First-principles data

## dissociation step *CCCC → *CCC + *C on the (110) facet of RuAl terminated by both Al and Ru
r2SCAN+rVV10//rev-vdW-DF2 results
remark: the same calculation in rev-vdW-DF2 missed its lab check; the slab's lower magnetic state isn't used
intrinsic activation energy of the surface step, from the adsorbed reactant: 1.29 eV

## the reaction Ru(CH2CHCHCH2)(CO)3* → Ru(CO)3* + CH2CHCHCH2* on Ru(0001) precovered with 1.9 CH2CHCHCH2 per nm², 1.59 nm² cell
rev-vdW-DF2 results
remark: this method missed its lab check on clean surfaces' barriers; a ligand is bound by another atom than usual
intrinsic activation energy of the surface step, from the adsorbed reactant: 1.01 eV

## reaction Mo(PhEt)2* → Mo(PhEt)* + PhEt* on Mo(110) precovered with 1.1 PhEt per nm², 1.75 nm² cell, PhEt: ethylbenzene
rev-vdW-DF2 results
remark: this method missed its lab check on clean surfaces' barriers; only an estimate, as no saddle converged
intrinsic activation energy of the surface step, from the adsorbed reactant: 1.08 eV

## reaction Rh(CH2CHCHCH2)(Cp)* → Rh(cyclo[CCHCHCHCH])(CH2CHCHCH2)* + H* on Rh(100)
optB88-vdW//rev-vdW-DF2 results
remark: the same calculation in rev-vdW-DF2 missed its lab check; an adsorbate's ring lies on the surface, and has nearly left its metal; it probably has a faster way to split
intrinsic activation energy of the surface step, from the adsorbed reactant: 0.51 eV

## dissociation of adsorbed AlH(CH3)2 into adsorbed AlH(CH3) and CH3 on the Al/Ni-terminated NiAl(110) surface bearing 1.2 N,N'-diisopropylacetamidinate (iPr-amd) per nm², 1.64 nm² cell, iPr-amd: N,N'-diisopropylacetamidinate
RPBE//rev-vdW-DF2 results
intrinsic activation energy of the surface step, from the adsorbed reactant: 0.60 eV
reverse activation energy relative to the separately adsorbed products: 0.34 eV
E_TS − E(gas-phase reactant): -0.02 eV

## reaction HfH(cyclo[CCHCHCHCH])(NH)* → Hf(cyclo[CCHCHCHCH])(NH)* + H* on Hf/N-terminated HfN(100)
rev-vdW-DF2 results
remark: this method missed its lab check
intrinsic activation energy of the surface step, from the adsorbed reactant: 1.33 eV

## reaction Al(dmap)I2* → AlI2* + dmap* on Al/Cu-terminated θ-CuAl2(101), dmap: 1-dimethylamino-2-propoxide
rev-vdW-DF2 results
remark: this method missed its lab check; an earlier saddle may be higher
intrinsic activation energy of the surface step, from the adsorbed reactant: 0.98 eV
E_TS − E(gas-phase reactant): -0.51 eV

## surface reaction CH3N(CH3)CH2CH2NCH2_ads → CH3N(CH3)CH2CH2N_ads + CH2_ads at the Co/Si-terminated (110) surface of CoSi2
RPBE//rev-vdW-DF2 results
intrinsic activation energy of the surface step, from the adsorbed reactant: 0.91 eV
E_TS − E(gas-phase reactant): -0.11 eV

## the reaction OC(O)CC(O)O* → OC(O)CCO* + O* on Ir(100)
r2SCAN+rVV10//rev-vdW-DF2 results
remark: the same calculation in rev-vdW-DF2 missed its lab check; the saddle has no imaginary mode on a rigid slab
intrinsic activation energy of the surface step, from the adsorbed reactant: 0.79 eV

## reaction CO* → C* + O* on Al/Co-terminated CoAl(110) precovered with 6.6 AlCl per nm², 0.91 nm² cell
RPBE//rev-vdW-DF2 results
intrinsic activation energy of the surface step, from the adsorbed reactant: 2.54 eV
reverse activation energy relative to the separately adsorbed products: 1.52 eV
transition-state destabilisation relative to the clean surface, both energies referenced to the gas (positive = less stable): 0.47 eV

## surface reaction SiH4(ad) → SiH3(ad) + H(ad) on the Si termination of tetragonal WSi2(112) in the presence of preadsorbed Si (14.5 atoms per nm²), 1.24 nm² cell
optB88-vdW//rev-vdW-DF2 results
remark: the same calculation in rev-vdW-DF2 missed its lab check on clean surfaces' barriers; the surface itself rearranges; the layer rearranges into a lower form than its reference; an adsorbed state may be short-lived; the search may have missed a lower arrangement of the layer
intrinsic activation energy of the surface step, from the adsorbed reactant: 0.44 eV

## I loss from SiH2I2* to give SiH2I* and I* on the Si-terminated (111) facet of C54-type TiSi2 already carrying 8.8 Si adatoms per nm², 1.36 nm² cell
rev-vdW-DF2 results
remark: this method missed its lab check on clean surfaces' barriers
intrinsic activation energy of the surface step, from the adsorbed reactant: 0.40 eV
reverse activation energy relative to the separately adsorbed products: 1.05 eV
E_TS − E(gas-phase reactant): -0.16 eV